Computed values

Formula & Space group & Theory & Lowest optical phonon at the zone centre (negative if imaginary) [cm⁻¹] \\
\hline
BaSb2O6 & Pbam & r2SCAN & 69.61 \\